According to r²SCAN, an O atom (neighbours Ga at 1.82 Å (which has 3 O), In at 2.12 Å (5 O), In at 2.43 Å (6 O); 3.49 Å from the defect) at an O vacancy holding one H (charge 0; as H on metal; the missing O was bonded to 2 In, 1 Ga and 1 Zn; nearest metals Zn at 1.9 Å, Ga at 1.9 Å, In at 2.0 Å, In at 2.4 Å and Zn at 3.2 Å) in a-InGaZnO4 (cooling rate 3 K/ps) (remark: a learned potential made the glass; it may ionize in a larger cell; this form is never the stable one in HSE06) has a net s spin on the atom (in its PAW sphere) of 0.005 electrons and a net p spin on the atom (in its PAW sphere) of 0.079 electrons.